{"compound": "monoclinic MnVB6", "space_group": "Cm", "method": "PBEsol", "ΔH_mix relative to VB3 (C2/m) and MnB3 (C2/m) [meV/atom]": 8.814, "VRH Poisson's ratio": 0.192, "speed of sound (longitudinal, polycrystalline) [km/s]": 10.84, "transverse wave speed cT in a polycrystalline solid [km/s]": 6.696, "Debye temperature derived from elastic moduli [K]": 1129}